Computed values

cubic CaSiO3 perovskite [Pm-3m], calcium-site cobalt, doped with 25% cobalt; DD-RSH-CAM (remark: doubtful: the cell's symmetry or starting geometry may have kept it from a lower structure); calculated largest eigenvalue gap in the neighborhood of the Fermi level 7.462 eV; calculated HOMO-LUMO energy gap ΔEHL 7.462 eV; maximum local spin moment 2.902 Bohr magnetons
tetragonal Cs2AsBr5 [I4mm], neutral vacancy on the bromine sublattice (site 1 of 2), relative to the pure elements, supercell of 32 atoms; PET-OMat-S (machine-learned potential); E_f 1.7 eV
(100)-oriented tetragonal RhCo2Ni surface [I4/mmm], thickness t = 5.4 Å; vdW-DF2; workfunction 5.2 eV
InGa2Te3, neutral vacancy on the tellurium sublattice (site 6 of 6) in a sheet, 36 atoms per supercell; DFT (PBEsol); electron affinity 4.1 eV
Ga3AlPSb3 [P3m1]; SevenNet-l3i5 (machine-learned potential) (remark: without LO-TO splitting); top zone-centre optical mode 324 cm⁻¹
tetragonal MgSc2InN [P4/mmm], nitrogen-site oxygen, substituted fraction x = 1/8; DFT-LDA (remark: doubtful: it includes the strain energy of another functional's geometry); substitution energy E_sub -2.5 eV
TaCo4Ag [F-43m], neutral Ag-on-Co antisite, 24-atom cell; HSE06 hybrid DFT; electronic density of states near the Fermi level (within about 0.4 eV) 0.333 states/eV per atom; spin polarisation near the Fermi level 5.30 %; maximum local spin moment 1.964 Bohr magnetons
orthorhombic Nb8As3P5 [Cmm2], neutral vacancy on the phosphorus sublattice (site 1 of 3), relative to the pure elements, supercell of 32 atoms; DFT (PBEsol); E_f 4.5 eV
PdNi2Zn3, film with its surfaces parallel to the (110) planes, ca. 8 Å thick; BEEF-vdW (remark: doubtful); electronic density of states near the Fermi level (within about 0.2 eV) 0.600 states/eV per atom
orthorhombic Mg3Cd3Zn2O8 [Amm2], neutral zinc on the magnesium site (site 2 of 3), relative to the pure elements, supercell of 32 atoms; MACE-MPA-0 (machine-learned potential); E_f 2.7 eV
trigonal SnPt2SSe5 [P3m1], neutral vacancy on the selenium sublattice (site 2 of 5), relative to the pure elements, supercell of 36 atoms; MACE-MPA-0+D3(BJ) (machine-learned potential); E_f 2.2 eV
tetragonal Co2PtNi [P4/mmm]; DFT (PBEsol); length of lattice vector a 3.579 angstrom; cell length c 3.653 angstrom